Computed values

At the ωB97M-V//ωB97X-D3(BJ) level, the gas-phase ion-pair formation e⁻ + CF3CH=CF2 → CF2=CH⁻ + CF3⁺ + e⁻ (parent molecule: 1,1,3,3,3-pentafluoropropene) (remark: not checked against measurements) shows a thermochemical threshold energy at 0 K of 11.80 eV.
According to ωB97M-V/SMD//B3LYP-D4, the transition state in the aqueous cleavage of the Ge-H bond of GeH(GeH3)(OH)-H (a cluster model of germanium) by water (3 further explicit waters, in pure water, direct path with no adduct; at this point: Ge-O forms, Ge-H breaks and 3 H transfers) has a Ge-H Wiberg bond order (bond to the leaving group) of 0.47, an intrinsic atomic orbital charge on the central Ge of 0.87 e, an intrinsic atomic orbital charge on the leaving H of -0.28 e and a Ge-O Wiberg bond order (forming bond) of 0.65.
At the B2GP-PLYP-D3(BJ)//ωB97X-D3(BJ) level, the gas-phase dissociative ionization e⁻ + HfCpH2 → HfH2⁺ + Cp + 2 e⁻ (remark: not checked against measurements) shows a thermochemical threshold energy at 0 K of 11.93 eV.
At the RPBE on rescaled rev-vdW-DF2 geometries level, Pt in place of one W atom 3.1 Å below the W(100) surface (remark: the same calculation in rev-vdW-DF2 missed its lab check on pure metals) shows a substitution energy (Pt taken from solid Pt, W returned to solid W) of 1.05 eV and a segregation energy (from the like site 4.6 Å deep, negative if this site is favored) of 0.27 eV.
According to HSE06 ΔSCF on r²SCAN+rVV10 geometries, a C atom (in C12H16HfN; bonded to 3 C and Hf; one of 2 alike) of the adsorbed product of the step O-Hf(MeCp)2(OMe)* + NH3 → O-Hf(MeCp)2(NH2)* + MeOH (earlier: Hf(MeCp)2Me(OMe) binds at O-H and loses Me as CH4) on α-cristobalite SiO2(101) with 4.9 single silanols per nm² (coverage 0.61 per nm²) (remark: not checked against measurements; the product may have lower forms) has a core-level C 1s binding-energy shift (relative to C bonded to 3 C and Hf in gaseous Hf(MeCp)2Me(OMe)) of 0.48 eV.
According to r²SCAN + T-matrix and Boltzmann transport, a Ta<sub>i</sub> center in 3C-SiC [F-43m] (q = +3, no scattering by free electrons or holes) (remark: this method missed its lab check on dopants that give free carriers; the defect's scattering is probably a little low; may not be converged in the phonon mesh) has a threshold defect concentration (lowering the lattice thermal conductivity at 300 K by 10%) of 1.1e+18 cm⁻³ and a threshold defect concentration (lowering the lattice thermal conductivity at 300 K by 50%) of 1.8e+19 cm⁻³.
According to RPBE ΔSCF on r²SCAN+rVV10 geometries, a Br atom (bonded to Si and Co of the surface; one of 2 alike) of reacted Br2 (split into 2 × Br (on Co and Si)) on adsorbate-free CoSi<sub>2</sub>(111) cut to expose an intact Si-Co-Si sandwich layer (surface coverage 0.91 nm⁻²) (remark: not checked against measurements; other products may be lower) has a core-level Br 3d5/2 binding-energy shift (relative to Br bonded to Br in gaseous Br2, after adding the adsorbate-free surface's work function) of -3.32 eV.
At the r2SCAN meta-GGA level, the O<sub>S</sub>-Ta<sub>Mo</sub> associate in molybdenite (MoS<sub>2</sub>) [P6<sub>3</sub>/mmc] (2H polytype, at the measured lattice, charge -1, Cs symmetry, local vibrational mode: the 2nd highest of 3) (remark: may lie within the host's longitudinal optical band) shows a share of the mode's kinetic energy (on the defect's O) of 0.89, a share of the mode's kinetic energy (on a Mo 2.08 Å from the defect's O, the higher in share of 2 such) of 0.03, a share of the mode's kinetic energy (on a Mo 2.08 Å from the defect's O, the lower in share of 2 such) of 0.03 and an angle of the motion from the c axis (for the defect's O) of 84 degrees.
According to r²SCAN-D4//ωB97X-D3(BJ), F atom loss from gaseous ZrF<sub>3</sub>Cl to form ZrF<sub>2</sub>Cl (remark: not checked against measurements) has a bond dissociation energy at 0 K of 6.65 eV.
According to r²SCAN-D4//ωB97X-D3(BJ), the gas-phase dissociative electron attachment e⁻ + SiI(NMe2) → Si(NMe2)⁻ + I (remark: not checked against measurements; a ground state's spin is unsure) has a thermochemical threshold energy at 0 K of 2.70 eV.
At the r2SCAN meta-GGA level, a Fe<sub>Sc</sub> center in Al<sub>3</sub>Sc [Pm-3m] shows a relaxation volume (216-site supercell) of -9.2 Å³, a distance from the defect atom to the nearest Al atom of 2.82 Å, a Bader charge of the Fe defect atom of -0.31 e and a local magnetic moment of the Fe defect atom along the cell's of 2.71 μB.
According to CCSD(T)//ωB97X-D3(BJ), the gas-phase dissociative ionization e⁻ + P(iPr)Cl2 → PCl2⁺ + iPr + 2 e⁻ (remark: not checked against measurements) has a thermochemical threshold energy at 0 K of 11.46 eV.
According to LAK ΔSCF on r²SCAN geometries, a Ga atom (with a share of the trapped electrons; neighbours O at 1.87, 1.91, 2.09 and 2.10 Å; nearest metal Zn at 2.50 Å; 1.81 Å from the defect) at an O vacancy (charge 0; the missing O was bonded to 1 Ga and 3 Zn; nearest metals Zn at 1.7 Å, Ga at 1.8 Å, Zn at 2.2 Å, Zn at 3.3 Å and Zn at 3.5 Å) in low-density a-InGaZnO<sub>4</sub> (ρ = 5.53 g/cm³) (remark: not checked against measurements; a learned potential made the glass) has a core-level Ga 2p binding-energy shift (relative to its element's mean in the defect-free film) of -0.71 eV.
According to r²SCAN+rVV10, the reaction H* + Cl* → HCl(g) (recombinative desorption) at the two atoms of one dimer (Ge-H and Sn-Cl) on hydrogen-passivated (2×1) reconstruction of the germanium (001) surface, outside the reaction site (2.56 nm² surface cell) (remark: not checked against measurements) has a reaction energy (to the separated products) of 1.96 eV, a reaction energy (to the adsorbed products, before desorption) of 1.68 eV and a desorption energy of the gaseous product of 0.28 eV.
According to DD-r²SCAN, the N<sub>O</sub>-V<sub>O</sub> associate in rutile SnO<sub>2</sub> (most stable configuration of each charge state) (remark: not checked against measurements) has a relaxation volume (charge +2, Fermi level at the valence band top) of 3.7 Å³ and a relaxation volume (charge +2, Fermi level at the conduction band bottom) of 20.9 Å³.
At the HSE06 (relaxed in HSE06) + transition-state theory with r²SCAN prefactors level, H interstitial in amorphous In-Ga-Zn-O (In:Ga:Zn = 2:1:1) (171-atom supercell, sample 2) (remark: a learned potential made the glass; the activation energy is too high, to judge by measurements) shows a log10 of the defect's diffusivity in cm²/s (charge +1, at 100 °C) of -17.5, a log10 of the defect's diffusivity in cm²/s (charge +1, at 200 °C) of -14.1, a log10 of the defect's diffusivity in cm²/s (charge +1, at 300 °C) of -12.0 and a log10 of the defect's diffusivity in cm²/s (charge +1, at 400 °C) of -10.5.
According to r²SCAN on HSE06 geometries, a V<sub>O</sub> center in wurtzite ZnO [P6<sub>3</sub>mc] (charge +1, spin 1/2, about C3v symmetry, nucleus: Zn with 3 O at 1.92 Å, 3.41 Å from the atom with the most spin) (remark: this charge is never the stable one) has a quadrupole coupling eQVzz/h of ⁶⁷Zn of 49.3 MHz and a net spin on the atom (in its Voronoi cell) of 0.121 electrons.
At the ωB97X-D3(BJ) level, gaseous FeI2(CO)⁺ (quartet, rearranged, cation of: carbonyldiiodoiron) shows a zero-point energy of 0.238 eV, a lowest harmonic wavenumber of 39 cm-1 and a highest harmonic wavenumber of 2337 cm-1.
At the r²SCAN + SOC + Boltzmann transport with a constant mean free path level, HfCuSi [Pnma] (r2SCAN cell and atomic positions, with c > a > b) (remark: the same calculation in r2SCAN missed its lab check) shows an ordinary weak-field Hall coefficient at 295 K (negative if electron-like) (field along a) of 3.16 ×10⁻¹⁰ m³/C, an ordinary weak-field Hall coefficient at 295 K (negative if electron-like) (field along b) of 3.82 ×10⁻¹⁰ m³/C, an ordinary weak-field Hall coefficient at 295 K (negative if electron-like) (field along c) of 1.44 ×10⁻¹⁰ m³/C and an ordinary weak-field Hall coefficient at 295 K (negative if electron-like) (averaged over directions) of 2.80 ×10⁻¹⁰ m³/C.
According to r2SCAN meta-GGA, the O<sub>N</sub>-H<sub>i</sub> associate in wurtzite GaN (in the q = 0 charge state) (remark: such values missed their lab check, which had only other elements) has an initial-state Ga 2p binding-energy shift from the perfect crystal (mean over 2 atoms 1.6 Å from the defect's centre) of 0.12 eV, an initial-state Ga 2p binding-energy shift from the perfect crystal (mean over 2 atoms 2.7 Å from the defect's centre) of 0.25 eV, an initial-state Ga 2p binding-energy shift from the perfect crystal (one atom 2.8 Å from the defect's centre) of 0.03 eV, an initial-state Ga 2p binding-energy shift from the perfect crystal (one atom 2.9 Å from the defect's centre) of -0.14 eV and an initial-state Ga 2p binding-energy shift from the perfect crystal (mean over 2 atoms 3.8 Å from the defect's centre) of -0.01 eV.
At the LAK on r²SCAN geometries level, an In atom (neighbours O at 2.05, 2.06, 2.18, 2.18 and 2.21 Å; nearest metal In at 2.98 Å; 5.21 Å from the defect) at an O vacancy (charge +1; the missing O was bonded to 2 In and 2 Zn; nearest metals Zn at 1.7 Å, In at 2.1 Å, In at 2.2 Å, Zn at 2.9 Å and Zn at 3.4 Å) in In-Ga-Zn oxide (amorphous, 5:1:3 metal atomic ratio) (remark: a learned potential made the glass; the structure isn't a minimum in HSE06; it may ionize in a larger cell; this form is never the stable one in HSE06) shows a net s spin on the atom (in its PAW sphere) of 0.004 electrons, a net p spin on the atom (in its PAW sphere) of 0.003 electrons and a net d spin on the atom (in its PAW sphere) of 0.001 electrons.
At the transition-state theory on RPBE with r²SCAN+rVV10's prefactor level, a single Rh adatom at a close-packed step on the Mo(110) surface (remark: the same calculation in r2SCAN+rVV10 missed its lab check on barriers) shows a rate per path of hopping along the step's foot (25 °C) of 72000 s⁻¹, a rate per path of hopping along the step's foot (100 °C) of 2.3e+06 s⁻¹, a rate per path of hopping along the step's foot (250 °C) of 1.2e+08 s⁻¹ and a rate per path of hopping along the step's foot (400 °C) of 1.1e+09 s⁻¹.
According to DFT-LDA, a bilayer of MoSSe (Se-Mo-S from the bottom) on WSe2 sliding from AbA BaB to AbA CbC stacking (sites lettered from the bottom, anions in capitals, strained to a common lattice) (remark: not checked against measurements; the LDA lacks long-range dispersion) has an interlayer binding energy (in AbA BaB stacking) of 13.64 meV/Å².
According to PW6B95-D3(BJ) on a saddle from the learned potential OrbMol-v2, the gas-phase abstraction AlH(CH3)2 + Cl → Al(CH3)2 + HCl (remark: not checked against measurements; DFT didn't confirm this saddle) has a transition-state electronic energy relative to the separated reactants (doublet path) of -97.3 kJ/mol.
According to B2GP-PLYP-D3(BJ)//ωB97X-D3(BJ), the formation of the ZrS⁺/S⁻ ion pair in electron collisions with free ZrS<sub>2</sub> molecules (remark: not checked against measurements) has a thermochemical threshold energy at 0 K of 10.01 eV.
According to transition-state theory on r²SCAN+rVV10, the reaction [C2H3O2]* + MoCl5 → Cl* + [C2H3O2]MoCl4* at a full inhibitor layer of acetic acid (bound by AcOH → C2H3O2* + ½ H2; 7.6 per nm²) on clean Ru(0001) (at a gas pressure of 10 Pa, in a 1.57 nm² simulation cell) (remark: not checked against measurements; each molecule is taken to wait as the bound ion; the adsorbed precursor is ionized, so this holds only at about one per cell; the product can fall back, so it assumes a further step that takes 1 s; with estimated vibrations) has a log10 of the net rate per site in s⁻¹, ignoring competing reactions (250 °C) of -14.9, a log10 of the net rate per site in s⁻¹, ignoring competing reactions (400 °C) of -13.3 and a log10 of the net rate per site in s⁻¹, ignoring competing reactions (550 °C) of -13.4.
At the r2SCAN meta-GGA level, Si on Hf's site next to interstitial O in HfO2 [Pca21] (in its lowest form at each charge) (remark: not checked against measurements) shows a lowest principal value of the elastic dipole (positive if it expands the crystal) (charge -2, Fermi level at the valence band top) of -0.7 eV, a middle principal value of the elastic dipole (positive if it expands the crystal) (charge -2, Fermi level at the valence band top) of 7.8 eV and a highest principal value of the elastic dipole (positive if it expands the crystal) (charge -2, Fermi level at the valence band top) of 28.0 eV.
According to CCSD(T)//ωB97X-D3(BJ), the gas-phase dissociative ionization e⁻ + SiCpF → SiF + Cp⁺ + 2 e⁻ (remark: not checked against measurements) has a thermochemical threshold energy at 0 K of 11.66 eV.
At the r2SCAN meta-GGA level, an In atom (bonded to 6 O; 3.54 Å from the defect) at an O vacancy holding one H (charge +1; as H on metal; the missing O was bonded to 4 In; nearest metals In at 2.1 Å, In at 2.2 Å, In at 2.3 Å, In at 2.6 Å and In at 3.5 Å) in amorphous In-Ga-Zn oxide (In:Ga:Zn = 10:1:1) (remark: not checked against measurements; a learned potential made the glass; without the cell's charged background, about 0.2 eV higher per unit of positive charge; with the core hole its sign may differ) shows an initial-state In 1s binding-energy shift (relative to its element's mean in the defect-free film) of -0.08 eV and an initial-state In 1s binding-energy shift (relative to the same atom without the defect) of -0.08 eV.
According to r²SCAN-D4//ωB97X-D3(BJ), the gas-phase electron-impact dissociative ionization Co(C<sub>2</sub>H<sub>4</sub>)<sub>2</sub> + e⁻ → C<sub>2</sub>H<sub>4</sub>⁺ + Co(C<sub>2</sub>H<sub>4</sub>) + 2e⁻ (remark: not checked against measurements; a ground state's spin is unsure) has a thermochemical threshold energy at 0 K of 12.25 eV.
According to HSE06-D3(BJ)//r²SCAN+rVV10, the reaction Ge-H* + SiH2Cl2 → Ge-SiH2Cl* + HCl on H-passivated Ge(100)-2×1 with each dimer atom bonded to one H (1.28 nm² supercell) (remark: not checked against measurements) has a reaction energy (from the separated reactants to the adsorbed products) of 0.06 eV, a reaction energy (from the separated reactants to the separated products) of 0.31 eV and a desorption energy of the gaseous product of 0.26 eV.
According to DFT-LDA, monoclinic (P21/c) HfO<sub>2</sub> with Al on 6.25% of cation sites and F on 3.12% of anion sites (stress-free, Hf<sub>30</sub>Al<sub>2</sub>O<sub>62</sub>F<sub>2</sub> SQS supercell, one configuration) (remark: not checked against measurements) has a mean optical permittivity of 4.83.